First-principles data

Ca3Ga4O9 (Cmm2) was studied in r2SCAN0, where its electronic permittivity equals 3.01, its lowest optical vibration at Γ equals 61 cm⁻¹ and its highest vibration at Γ, with the longitudinal shift equals 827 cm⁻¹.

Within r2SCANh, BaCd(CO₃)₂ (R3̄, no. 148) is found to have an electronic permittivity of 2.75, a lowest optical vibration at Γ of -67 cm⁻¹ and a highest vibration at Γ, with the longitudinal shift of 1568 cm⁻¹.

ordered Mg₀.₈Cd₀.₂S (I4̄m2, no. 119) was studied in DFT (r2SCAN), where its electronic permittivity equals 4.05, its lowest optical vibration at Γ equals 56 cm⁻¹ and its highest vibration at Γ, with the longitudinal shift equals 422 cm⁻¹.

Within DFT (r2SCAN), Ba₃Ge₂Sb₄ (P2₁/c, no. 14) is found to have an electronic permittivity of 12.06.